We ran r2SCAN on a Ga atom (bonded to 4 O; 2.81 Å from the defect) at interstitial H (charge +1; as a hydroxyl; nearest metals Ga at 2.4 Å, Ga at 2.4 Å, Ga at 2.8 Å, Ga at 3.0 Å and Ga at 3.3 Å) in amorphous Ga₂O₃ (a-Ga₂O₃) (remark: not checked against measurements; a learned potential made the glass; without the cell's charged background, about 0.2 eV higher per unit of positive charge; with the core hole its sign may differ) and found that its initial-state Ga 1s binding-energy shift (relative to its element's mean in the defect-free film) is 0.15 eV and its initial-state Ga 1s binding-energy shift (relative to the same atom without the defect) is 0.02 eV.

We ran r2SCAN on a Ga atom (bonded to 4 O; 3.86 Å from the defect) at an O vacancy (charge 0; the missing O was bonded to 2 Ga and 1 Zn; nearest metals Ga at 1.3 Å, Ga at 1.5 Å, Zn at 3.1 Å, Ga at 3.9 Å and In at 3.9 Å) in a-InGaZnO₄ at a low density of 5.24 g/cm³ (remark: not checked against measurements; a learned potential made the glass; with the core hole its sign may differ) and found that its initial-state Ga 1s binding-energy shift (relative to its element's mean in the defect-free film) is 0.00 eV and its initial-state Ga 1s binding-energy shift (relative to the same atom without the defect) is -0.04 eV.